DFT results

Task: estimate the r2SCAN meta-GGA result for the monoclinic Bi17RhMg18BaNa17 (001) surface [Cm] (remark: on the Na8Ba side of (001), next to Rh).
Answer: activation barrier Ea for dissociative adsorption of CH4(g) calculated with the r2SCAN functional 0.60 eV, Ea(CH4* dissociation, r2SCAN) 0.72 eV and ETS for CH4 dissociation in r2SCAN 0.60 eV

Q: What does r2SCAN meta-GGA give for the (111) surface of IrPt6CuSi4 [P-43m] (remark: on the IrPt3 side of (111), next to Ir)?
A: The activation barrier Ea for dissociative adsorption of CH4(g) calculated with the r2SCAN functional is 0.25 eV, the Ea(CH4* dissociation, r2SCAN) is 0.41 eV, the ETS for CH4 dissociation in r2SCAN is 0.25 eV and the EFS(CH4 dissociation, adjacent fragments, r²SCAN) is -0.15 eV.

Q: What does r2SCAN meta-GGA give for the tetragonal SnRh2Hf2Te (112) surface [P-4m2] (remark: on (112), C next to Hf, H to Hf and Rh)?
A: The activation barrier Ea for dissociative adsorption of CH4(g) calculated with the r2SCAN functional is 0.26 eV, the Ea(CH4* dissociation, r2SCAN) is 0.58 eV, the ETS for CH4 dissociation in r2SCAN is 0.26 eV and the EFS(CH4 dissociation, adjacent fragments, r²SCAN) is -0.79 eV.

Task: estimate the r2SCAN meta-GGA result for the orthorhombic Al8ZnPt3IrNi6Nb (1110) surface [Imm2] (remark: on the NbNi3IrPtZnAl4 side of (1 1 10), C next to Nb, H to Ir and Nb).
Answer: activation barrier Ea for dissociative adsorption of CH4(g) calculated with the r2SCAN functional 0.35 eV, Ea(CH4* dissociation, r2SCAN) 0.66 eV and ETS for CH4 dissociation in r2SCAN 0.35 eV

Q: What does r2SCAN meta-GGA give for the orthorhombic Al2MgSiN4 (010) surface [Pmn2_1] (remark: on (010), C next to Mg, H to Mg and N)?
A: The activation barrier Ea for dissociative adsorption of CH4(g) calculated with the r2SCAN functional is 0.30 eV, the Ea(CH4* dissociation, r2SCAN) is 0.51 eV and the ETS for CH4 dissociation in r2SCAN is 0.30 eV.

Task: estimate the r2SCAN meta-GGA result for the cubic Pt7IrSi4 (111) surface [P-43m] (remark: on the IrPt3 side of (111), next to Ir).
Answer: activation barrier Ea for dissociative adsorption of CH4(g) calculated with the r2SCAN functional 0.37 eV, Ea(CH4* dissociation, r2SCAN) 0.50 eV, ETS for CH4 dissociation in r2SCAN 0.37 eV and EFS(CH4 dissociation, adjacent fragments, r²SCAN) -0.03 eV

Q: What does r2SCAN meta-GGA give for the rhombohedral Cu3RhMg2 (0001) surface [R-3m] (remark: on the Mg side of (0001), next to Rh)?
A: The activation barrier Ea for dissociative adsorption of CH4(g) calculated with the r2SCAN functional is 0.64 eV, the Ea(CH4* dissociation, r2SCAN) is 0.74 eV and the ETS for CH4 dissociation in r2SCAN is 0.64 eV.

Task: estimate the r2SCAN meta-GGA result for the cubic Zn16SiTe15 (110) surface [I-43m] (remark: on the Zn4SiTe3 side of (110), next to Si).
Answer: activation barrier Ea for dissociative adsorption of CH4(g) calculated with the r2SCAN functional 0.47 eV, Ea(CH4* dissociation, r2SCAN) 0.61 eV and ETS for CH4 dissociation in r2SCAN 0.47 eV